CrP₂N₅ (C2/c) was studied in r2SCAN+rVV10, where its V/N equals 13.4 Å^3/atom.